First-principles data

Task: estimate the DFT (r2SCAN) result for MgPd4PtAs (space group P4/mmm).
Answer: As 4p orbital occupancy per atom 3.4 and As 4p-band center vs. EF (occupied states) -4.65 eV